DFT results

orthorhombic SrCuO2, ε_biax = -2% in the (010) plane / DFT (r2SCAN) (remark: doubtful: a missing or small moment may come from starting with too little spin, or none) / average DOS within approximately ±0.2 eV of the Fermi level 0.171 states/eV per atom
Cu2Te2Se [C2/m], on the lattice of Ag2Te2Se / hybrid DFT (HSE06) / average DOS within approximately ±0.2 eV of the Fermi level 0.440 states/eV per atom
tetragonal strontium lanthanum aluminum nitride SrLa2AlN [P4/mmm] / DFT (r2SCAN) / average DOS within approximately ±0.2 eV of the Fermi level 0.524 states/eV per atom / direction-averaged Drude plasma frequency 2.000 eV / bare in-plane plasma frequency ωp,ab 1.972 eV / intraband plasma energy for polarisation parallel to the c axis 2.055 eV / (ρλ)_avg over directions 36.42 10⁻¹⁶ Ω m² / in-plane ρ0 × λ (⊥ c) 37.21 10⁻¹⁶ Ω m²
tetragonal MgSc2Sn intermetallic [P4/mmm] / DFT (LDA) / average DOS within approximately ±0.2 eV of the Fermi level 1.045 states/eV per atom / ⟨vF⟩ 2.640 10⁵ m/s
tetragonal strontium yttrium silicide SrYSi4 [I-4m2] / hybrid DFT (HSE06) / average DOS within approximately ±0.2 eV of the Fermi level 0.257 states/eV per atom
Ta2Mo2CN [P-3m1] / DFT (PBEsol) / average DOS within approximately ±0.2 eV of the Fermi level 0.552 states/eV per atom / G_VRH 126.3 GPa / VRH Young's modulus 328.9 GPa / elastic tensor component C11 445.6 GPa / elastic tensor component C12 165.1 GPa / elastic tensor component C13 204.1 GPa
Ti3NbSi2 [Cmmm] / AM05 / average DOS within approximately ±0.2 eV of the Fermi level 0.798 states/eV per atom
monoclinic Sc4AsSb2Bi [P2/m], ε_biax = -3.6% in the (001) plane / DFT (PBEsol) / average DOS within approximately ±0.2 eV of the Fermi level 0.216 states/eV per atom / strain energy per atom 20.65 meV atom⁻¹ / mean in-plane stress (negative in compression) -3.973 GPa
rhombohedral gold tin antimonide Au2SnSb [R3m] / WC / average DOS within approximately ±0.2 eV of the Fermi level 0.453 states/eV per atom / ⟨vF⟩ 9.533 10⁵ m/s
tetragonal VMnGa intermetallic [I4mm] / DFT (r2SCAN) / average DOS within approximately ±0.2 eV of the Fermi level 0.960 states/eV per atom / ⟨vF⟩ 2.387 10⁵ m/s
rhombohedral yttrium scandium arsenide YScAs2 [R-3m], constrained to the YScSb2 lattice / DFT (PBEsol) / average DOS within approximately ±0.2 eV of the Fermi level 0.127 states/eV per atom
Mg2Ni [I4/mcm] / WC (remark: doubtful) / average DOS within approximately ±0.2 eV of the Fermi level 0.333 states/eV per atom
cubic molybdenum phosphide MoP [Fm-3m] / DFT (LDA) / average DOS within approximately ±0.2 eV of the Fermi level 1.186 states/eV per atom / ⟨vF⟩ 3.954 10⁵ m/s / total energy with respect to the WC structure type 706.6 meV atom⁻¹
tetragonal RuCoNiAl3 intermetallic [P4mm], ε_biax = -2% in the (110) plane / hybrid DFT (HSE06) / average DOS within approximately ±0.2 eV of the Fermi level 0.191 states/eV per atom / strain energy per atom 13.75 meV atom⁻¹ / mean in-plane stress (negative in compression) -9.546 GPa
FeSi-type MnSi, ε_biax = +2.25% in the (001) plane, all other strains zero / DFT (LDA) / average DOS within approximately ±0.2 eV of the Fermi level 0.710 states/eV per atom / spin polarization near the Fermi level 6.76 % / largest atomic spin magnetic moment 2.033 μB [experiment: unstrained MnSi (B20, P213): ordered moment = 0.4 μB (for Mn, approximate, low-temperature helical phase)]
CsCl-type CoFe, ε_biax = -1.2% in the (110) plane / rev-vdW-DF2 / average DOS within approximately ±0.2 eV of the Fermi level 0.877 states/eV per atom / ⟨vF⟩ 3.408 10⁵ m/s / spin polarization near the Fermi level -63.78 % / largest atomic spin magnetic moment 2.696 μB / strain energy per atom 4.263 meV atom⁻¹ / mean in-plane stress (negative in compression) -5.103 GPa [experiment: unstrained CoFe (Pm-3m): ordered moment = 2.9 μB (for Fe)]
hexagonal Y3Cu3SiGe2 [P-62m] / optPBE-vdW / average DOS within approximately ±0.2 eV of the Fermi level 0.132 states/eV per atom
tetragonal calcium zinc silicide CaZnSi [I41md] / rVV10 / average DOS within approximately ±0.2 eV of the Fermi level 0.462 states/eV per atom
rhombohedral zirconium telluride ZrTe2 [R-3m] / rVV10 / average DOS within approximately ±0.2 eV of the Fermi level 0.303 states/eV per atom / ⟨vF⟩ 4.527 10⁵ m/s
hexagonal SrIn2Ag3 intermetallic [P6/mmm] / WC / average DOS within approximately ±0.2 eV of the Fermi level 0.454 states/eV per atom
monoclinic sodium ruthenium oxide NaRuO3 [P21/m] / PBEsol+SOC / average DOS within approximately ±0.2 eV of the Fermi level 0.511 states/eV per atom / largest atomic spin magnetic moment 0.577 μB / maximum absolute m_orb over all atomic sites 0.020 μB
rhombohedral CaCu intermetallic [R-3m] / hybrid DFT (HSE06) / average DOS within approximately ±0.2 eV of the Fermi level 0.424 states/eV per atom
orthorhombic strontium gold zinc silicide Sr2Au2ZnSi5 [Amm2] / mBEEF / average DOS within approximately ±0.2 eV of the Fermi level 0.361 states/eV per atom
monoclinic InGa3NAs3 [Pm], ε_biax = +2% in the (010) plane / hybrid DFT (HSE06) / average DOS within approximately ±0.2 eV of the Fermi level 0.022 states/eV per atom / strain energy per atom 9.338 meV atom⁻¹ / mean in-plane stress (negative in compression) 3.520 GPa
trigonal silver arsenide AgAs [P-3m1] / rev-vdW-DF2 / average DOS within approximately ±0.2 eV of the Fermi level 0.394 states/eV per atom / ⟨vF⟩ 7.109 10⁵ m/s
ScTi5 [P-62m] / vdW-DF / average DOS within approximately ±0.2 eV of the Fermi level 1.058 states/eV per atom
orthorhombic LaZnGa intermetallic [Ima2], constrained to the LaZnAl lattice / r²SCAN+rVV10 / average DOS within approximately ±0.2 eV of the Fermi level 0.364 states/eV per atom
rhombohedral BaPdAgGa intermetallic [R3m] / WC / average DOS within approximately ±0.2 eV of the Fermi level 0.571 states/eV per atom / ⟨vF⟩ 5.259 10⁵ m/s
cubic ordered W0.75Mo0.25 [Pm-3n] / hybrid DFT (HSE06) / average DOS within approximately ±0.2 eV of the Fermi level 0.180 states/eV per atom
tetragonal ordered Ta0.5Nb2.5Ru [I4/mmm] / DFT (r2SCAN) / average DOS within approximately ±0.2 eV of the Fermi level 0.536 states/eV per atom
rhombohedral cobalt nickel germanide CoNiGe4 [R-3m] / DFT (r2SCAN) / average DOS within approximately ±0.2 eV of the Fermi level 0.282 states/eV per atom
rhombohedral silver indium tin antimonide Ag2InSnSb2 [R3m], under uniaxial strain of -2.25% in the [0001] direction, other dimensions fixed / AM05 / average DOS within approximately ±0.2 eV of the Fermi level 0.383 states/eV per atom